DFT results

formula & system & lab value & theory & remark & computed largest energy gap near the Fermi level [eV] & computed energy gap between occupied and unoccupied states [eV] & net μ_spin per cell [Bohr magnetons] & largest local magnetic moment (spin contribution) [Bohr magnetons] \\
\hline
magnesium monoxide & Ga(Mg) defect, site fraction 1/16 & undoped MgO (magnesia, Fm-3m): band gap = 7.8 eV & DD-PBE0 & doubtful: the moment doesn't fit the electron count, so bands are partly filled on this k-mesh & 4.442 & 0.000 & 0.750 & 0.341 \\